Simulation summary

Compound, Space group, Case, Method, Result
Ba3P2O8, R-3m, +2.25% shear strain between [1-100] and [11-20], AM05, elastic strain energy 0.826 meV per atom; σ_shear 0.812 GPa
Rh2Co3Ni, C2/m, [001] axis strained uniaxially by +1%, DFT (r2SCAN), maximum distance from Rh to its first-shell neighbors 2.685 Å; avg. transverse strain εT -0.336 %